bare Cu(111), surface Cu atom (bonded to 9 Cu, and to N of the adsorbate; 0.2 Å above the adsorbate-free surface's top heavy atom; one of 2 alike) beside intact adsorbed SiMe2(NMe2)2, coverage 1.14 per nm² by r2SCAN ΔSCF on r2SCAN+rVV10 geometries (remark: its lab check passed, but had no case like this) -> Cu 2p3/2 core-level binding energy relative to E_F (calibrated against one experimental peak) 932.45 eV, Cu 2p3/2 CLS relative to the substrate component -0.35 eV, Cu 2p3/2 XPS shift due to initial-state effects, measured from the substrate's own peak -0.39 eV, Cu 2p3/2 final-state shift vs. the substrate line 0.04 eV